crystal; space group; system; functional; remark; result
amorphous indium zinc oxide with an atomic In:Zn ratio of 1:1; -; "In atom (bonded to 5 O; to 6 O without the defect; 2.31 Å from the defect) at an O vacancy holding one H (charge -1; as H on metal; the missing O was bonded to 3 In and 1 Zn; nearest metals In at 1.7 Å, In at 2.3 Å, In at 2.5 Å, In at 2.5 Å and Zn at 3.5 Å)"; HSE06 on r2SCAN geometries; "such values missed their lab check, which had only other elements; a learned potential made the glass; it may ionize in a larger cell; metals trap two of the electrons, and in HSE06 such forms are almost never as stable as charge +1"; ¹¹⁵In quadrupole coupling C_Q (eQV_zz/h) 273 MHz
aqueous [Ga(CH3N5)(OH)2(H2O)3]⁺; -; "octahedral, singlet, ligand bound by 1 ring N, protonated at ring N; ligand, in any protonation state: 5-aminotetrazolate"; ωB97M-V/SMD//B3LYP-D4 with no outer waters; -; "net atomic charge of gallium from intrinsic atomic orbitals 1.28 e; intrinsic atomic orbital charge on the 5-aminotetrazolate ligand 0.25 e; mean q_IAO per OH ligand -0.55 e; average intrinsic atomic orbital (IAO) charge per coordinated water molecule 0.19 e; intrinsic atomic orbital (IAO) charge of the most positive hydrogen 0.439 e"
amorphous Si3N4 film surface with NH2 and NH site densities of 4.3 and 4.3 nm⁻², respectively; -; reaction N-H* + SiMe2(nOct)(NMe2) → N-SiMe2(nOct)* + HNMe2 (SiMe2(nOct)(NMe2) = (dimethylamino)dimethyl(octyl)silane), slab cell with a surface area of 2.33 nm²; rev-vdW-DF2//r2SCAN+rVV10; "r2SCAN+rVV10 missed its lab check on barriers; its edge-sharing tetrahedra may be unusually reactive; one patch of a glass that a learned potential made; the slab has a lower form"; "reaction barrier from the adsorbed state 1.43 eV; ETS − E(separated reactants) 0.47 eV"
Cl-for-Ru substitution at the coincidence-type interphase boundary between (110)-oriented RuAl and (0001)-oriented Ti; -; 1.26 nm² of interface per solute atom, supercell with 10:18 surface cells, rotation angle 5.3°, in-plane strains in Ti of -2.2% and -4.2%; PBEsol; "not checked against measurements; an idealized interface, with no sites tried inside the Ti; a lower structure may exist; a lower, rearranged form isn't counted"; solute binding energy at the most stable site relative to a substitutional site in bulk RuAl, negative if bound -1.41 eV
reaction of adsorbed MoH2 with adsorbed H to form adsorbed MoH and adsorbed H2 on the Si-terminated (112) surface of MoSi2 in the tetragonal structure; -; -; rev-vdW-DF2; this method puts whole depositions too far uphill; reaction energy E_rxn, non-interacting separate adsorbates 0.91 eV
disilicon dinitride oxide; -; O knock-on, single 20.6 eV recoil event, 200-atom sinoite supercell with a > b > c at 0 K, struck atom 2-fold coordinated by Si, momentum directed away from a bond partner and tilted approx. 3° from that bond, at 29° to the direction of a bonded atom and 99° to the c axis, initial line of flight passing 0.5 Å from the N atom 2.7 Å ahead; RPBE on r2SCAN geometries; not checked against measurements; trajectory's peak potential energy above that of the defect-free crystal 15.22 eV
sapphire (aluminum(III) oxide); -; Fe on the Al site (FeAl), charge state +2, 3 unpaired electrons, free-carrier scattering neglected, directionally averaged; PBEsol (partly with r2SCAN force constants) + T-matrix and Boltzmann transport; "the same calculation in r2SCAN missed its lab check on dopants that give free carriers; the defect's scattering is probably a little low; leaves out scattering by the defect's spin or reorientation"; "lattice contribution to the thermal conductivity at 300 K with 1 × 10¹⁷ defects per cm³ 36.5 W/m-K; κph (T = 300 K, n_def = 1 × 10¹⁸ cm⁻³) 36.4 W/m-K; phonon contribution to the thermal conductivity at 300 K with 1 × 10¹⁹ defects per cm³ 35.7 W/m-K; kph (300 K, defect conc. 1e20 cm⁻³) 31.1 W/m-K; phononic thermal conductivity at 300 K with 1 × 10²¹ defects per cubic centimetre 18.9 W/m-K"
Q³ α-cristobalite SiO2(101) surface (4.9 SiOH nm⁻²); -; "band of the Si-O stretch of OH bonded to Si (mixed with the motion of the slab's own bonds; the lower in wavenumber of 2 such; one mode per cell) at the reacting site after the step O-H* + SiPh(OMe)3 → O-SiPh(OMe)2* + MeOH, A_cell = 1.6 nm²"; PBEsol; the product may have lower forms; average interatomic distance in the bonds that stretch 1.628 Å
Cs adatom on free-standing monolayer 2H-WS2; -; -; HSE06; "a shallow level, mostly set by the cell's size; depends on the cell's size; such values missed their lab check"; "trap level Et − Ev (0/+1) 1.92 eV; trap depth Ec − Et (0/+1) 0.44 eV; ε(+1/0) − E_vac -4.19 eV"
gas-phase dissociative electron attachment e⁻ + GaMe2(NMe2) → GaMe(NMe2)⁻ + CH3; -; -; r2SCAN-D4//ωB97X-D3(BJ); not checked against measurements; thermodynamic threshold (T = 0 K) 1.84 eV
gaseous ZnEtI; -; name: ethyliodozinc; ωB97M-V without VV10//ωB97X-D3(BJ); -; μ_tot 2.31 D
orthorhombic Ni5Al3; Cmmm; Ni vacancy defect (VNi), 2mm site, 4 equivalent positions per conventional cell, b axis longer than a; PBEsol + dilute-defect thermodynamics; the same calculation in r2SCAN missed its lab check on diffusion in compounds; "apparent activation energy of defect formation at 300 °C in the perfectly stoichiometric compound 1.00 eV; apparent activation energy of defect formation at 300 °C for a 0.2 at.% Al excess 0.84 eV; apparent activation energy of defect formation at 300 °C for a 0.2 at.% Ni excess 1.17 eV"
HF adsorbed on fluorinated monoclinic ZrO2(001) with 7.5 bridging F per nm²; -; coverage 0.93 per nm², reacted: split into F (on Zr) and H (on O), 1 F-H bond opened; HSE06-D3//r2SCAN+rVV10; not checked against measurements; reaction energy for chemisorption from the gas, with reaction at the surface (negative = exothermic) -1.41 eV
gas-phase reaction Sr(OtBu)2 → Sr(OtBu) + OtBu; -; -; a collision-limit estimate on CCSD(T)//PBE0-D3(BJ); not checked against measurements; "maximum possible log10 k∞ at 200 °C, k∞ in s⁻¹ -25.9; maximum possible log10 k∞ at 300 °C, k∞ in s⁻¹ -18.2; maximum possible log10 k∞ at 400 °C, k∞ in s⁻¹ -12.8"
RuO4* → RuO3* + O* on Ru(0001) precovered with 11.8 Si/nm²; -; lateral cell area: 1.02 nm²; harmonic transition-state theory on r2SCAN+rVV10//rev-vdW-DF2; "the same calculation in rev-vdW-DF2 missed its lab check on clean surfaces' barriers; it may split as it lands; the layer has a lower arrangement that the search missed; the barrier may be too high, as the path starts above the reactants' lowest state; the saddle has no imaginary mode on a rigid slab; the surface itself rearranges; the layer rearranges into a lower form than its reference; may be too fast, as any rise to the separated fragments isn't counted"; "log10 of the forward rate coefficient in s⁻¹ at 200 °C 10.4; log10 of the forward rate coefficient in s⁻¹ at 300 °C 10.9; log10 of the forward rate coefficient in s⁻¹ at 400 °C 11.2"
gas-phase reaction Hf(CH3)2Cp2 + B(OH)(OSiH3)2 → Hf(OB(OSiH3)2)(CH3)Cp2 + CH4; -; "second reactant: a molecular model of boron's hydroxyl; surface modeled: silica"; transition-state theory with Eckart tunneling on PW6B95-D3(BJ)//ωB97X-D3(BJ); not checked against measurements; "log10 k_HPL at 100 °C (k in cm³/molecule/s) -19.9; log10 k_HPL at 200 °C (k in cm³/molecule/s) -19.4; log10 k_HPL at 300 °C (k in cm³/molecule/s) -19.1; log10 k_HPL at 400 °C (k in cm³/molecule/s) -18.8"